Simulation summary

formula, method, remark, reaction enthalpy at 298 K [kJ/mol]
gas-phase reaction SiHF3 → SiF3 + H, rev-vdW-DF2//PBE0-D3(BJ), not checked against measurements, 402.6